Computed values

When AuBr$_2$I$_2$Rb [P2$_1$/c, #14] is calculated with r²SCAN+rVV10, the occupation n_4p per Rb atom is 6.0, the occupied Rb 4p band centre relative to the VBM is -9.78 eV, the occupation n_5d per Au atom is 9.3, the occupied Au 5d band centre relative to the VBM is -4.03 eV, the occupation n_5p per I atom is 5.3 and the occupied I 5p band centre relative to the VBM is -1.43 eV.
We ran r²SCAN+rVV10 on K$_2$P$_2$S$_7$Y [C2, #5] and found that its occupation n_3p per K atom is 6.0, its occupied K 3p band centre relative to the VBM is -13.07 eV, its occupation n_4d per Y atom is 1.7, its occupation n_3p per P atom is 2.9, its occupation n_3p per S atom is 4.7 and its occupied S 3p band centre relative to the VBM is -2.21 eV.